DFT results

We ran DFT-r2SCAN on NpNi2Ge2 (space group I4/mmm) and found that its density of states within about 0.4 eV of the Fermi level is 1.083 states/eV per atom and its largest spin moment on one atom is 3.666 μB.

We ran BEEF-vdW on Al<sub>6</sub>MnZn<sub>2</sub> (space group P-62c) and found that its density of states within about 0.4 eV of the Fermi level is 0.449 states/eV per atom, its spin polarisation near the Fermi level is -1.83 % and its largest spin moment on one atom is 1.566 μB.

When ordered Hf<sub>0.125</sub>Zr<sub>0.875</sub>Si (space group Cm) is calculated with DFT-r2SCAN, the density of states within about 0.4 eV of the Fermi level is 0.278 states/eV per atom.

When CoGe<sub>2</sub>Ir<sub>2</sub>PtSi<sub>6</sub> (space group Pm) is calculated with DFT-PBEsol, the density of states within about 0.4 eV of the Fermi level is 0.292 states/eV per atom.

We ran DFT-PBEsol on Ag<sub>2</sub>Si<sub>2</sub>U (space group I4/mmm) and found that its density of states within about 0.4 eV of the Fermi level is 1.411 states/eV per atom, its shear modulus (Hill average) is 50.12 GPa, its Young's modulus (Hill average) is 132.6 GPa, its largest spin moment on one atom is 2.115 μB, its Poisson's ratio (Hill average) is 0.323 and its longitudinal speed of sound in a polycrystal is 4.464 km/s.

When S<sub>5</sub>Sn<sub>3</sub>Te<sub>3</sub>Zr (space group P3m1) (at 1.5 GPa) is calculated with DFT (LDA), the density of states within about 0.4 eV of the Fermi level is 0.270 states/eV per atom.

We ran N12 on Cu4Ag2Al9 (space group C2/m) (+1.5% uniaxial strain along [010], other dimensions held) and found that its density of states within about 0.4 eV of the Fermi level is 0.329 states/eV per atom, its energy relative to the unstrained cell is 1.423 meV/atom and its uniaxial stress, positive in tension is 2.452 GPa.

When Al<sub>4</sub>CrPt<sub>2</sub> (space group R-3m) is calculated with DFT-HSE06, the density of states within about 0.4 eV of the Fermi level is 0.147 states/eV per atom and the largest spin moment on one atom is 3.531 μB.

When HfZrB (space group P2/m) (-0.8% biaxial strain in the (001) plane) is calculated with DFT-PBEsol, the density of states within about 0.4 eV of the Fermi level is 0.622 states/eV per atom, the energy relative to the unstrained cell is 2.206 meV/atom and the mean in-plane stress, positive in tension is -2.576 GPa.

We ran AM05 on Sr2NiO3I (space group P4/nmm) and found that its density of states within about 0.4 eV of the Fermi level is 0.560 states/eV per atom, its spin polarisation near the Fermi level is 3.17 % and its largest spin moment on one atom is 0.592 μB.

We ran DFT-PBEsol on V3As2 (space group P4/m) (-4.5% biaxial strain in the (110) plane) and found that its density of states within about 0.4 eV of the Fermi level is 0.830 states/eV per atom, its spin polarisation near the Fermi level is 6.42 %, its largest spin moment on one atom is 0.615 μB, its energy relative to the unstrained cell is 57.24 meV/atom and its mean in-plane stress, positive in tension is -14.70 GPa.

When MgO<sub>4</sub>Ti<sub>2</sub> spinel (space group Fd-3m) (+1.2% uniaxial strain along [111]) is calculated with BEEF-vdW, the density of states within about 0.4 eV of the Fermi level is 0.631 states/eV per atom.

When B<sub>2</sub>Fe<sub>2</sub>Mg (space group I4/mmm) is calculated with DFT-PBEsol, the density of states within about 0.4 eV of the Fermi level is 0.508 states/eV per atom, the largest spin moment on one atom is 1.333 μB, the magnetocrystalline anisotropy (positive for an easy axis) is 0.095 meV/atom, the magnetocrystalline anisotropy per volume (positive for an easy axis) is 1.561 MJ/m³ and the orbital moment of the most magnetic element is 0.042 μB.

When Co7SnAl4 (space group P-3m1) is calculated with HSEsol, the density of states within about 0.4 eV of the Fermi level is 0.340 states/eV per atom, the spin polarisation near the Fermi level is -46.39 % and the largest spin moment on one atom is 1.917 μB.

We ran DFT-HSE06 on NbMoSi2C4 (space group P3m1) (P3m1 order with 40% unlike pairs) and found that its density of states within about 0.4 eV of the Fermi level is 0.328 states/eV per atom.

When Ni<sub>4</sub>O<sub>4</sub>STe<sub>3</sub> (space group I4mm) (spins ferromagnetic) is calculated with DFT-r2SCAN, the density of states within about 0.4 eV of the Fermi level is 0.510 states/eV per atom, the spin polarisation near the Fermi level is -6.35 % and the largest spin moment on one atom is 1.345 μB.

When Hf<sub>2</sub>NbS<sub>8</sub>Zr (space group P3m1) (at 8 GPa) is calculated with HSE06+D3(BJ), the density of states within about 0.4 eV of the Fermi level is 0.166 states/eV per atom.

We ran N12 on Ni<sub>5</sub>PdPt<sub>6</sub> (space group Immm) and found that its density of states within about 0.4 eV of the Fermi level is 1.500 states/eV per atom, its spin polarisation near the Fermi level is -32.12 % and its largest spin moment on one atom is 0.681 μB.

When Ni2Pd4Cu3In3 (space group P3m1) is calculated with revTPSS, the density of states within about 0.4 eV of the Fermi level is 0.558 states/eV per atom.

We ran OFR2 on NiV<sub>5</sub> (space group P6<sub>3</sub>/mmc) (on the lattice of Ta5Ni) (remark: doubtful) and found that its density of states within about 0.4 eV of the Fermi level is 1.402 states/eV per atom, its spin polarisation near the Fermi level is -1.50 % and its largest spin moment on one atom is 1.783 μB.

We ran r2SCAN-L on Ni2Se3S (space group C2/m) and found that its density of states within about 0.4 eV of the Fermi level is 0.469 states/eV per atom.

We ran DFT-r2SCAN on Rh2Co (space group C2/m) and found that its density of states within about 0.4 eV of the Fermi level is 1.112 states/eV per atom, its spin polarisation near the Fermi level is -8.74 % and its largest spin moment on one atom is 2.165 μB.

We ran rev-vdW-DF2 on Ir<sub>5</sub>RuSi<sub>4</sub>Ta<sub>2</sub> (space group I4/mmm) and found that its density of states within about 0.4 eV of the Fermi level is 0.453 states/eV per atom.

When bilayer nickelate La<sub>3</sub>Ni<sub>2</sub>O<sub>6</sub> is calculated with DFT-PBEsol (remark: doubtful: two programs disagree under PBEsol), the density of states within about 0.4 eV of the Fermi level is 0.508 states/eV per atom.